First-principles data

triclinic Pd1 Zn11 Zr1 in P-1 | HSE | density of states within about 0.4 eV of the Fermi level: 0.248 states/eV per atom
SnTe2 in P-3m1, neutral Te vacancy, 27-atom cell | MS0 (remark: doubtful) | density of states within about 0.4 eV of the Fermi level: 0.553 states/eV per atom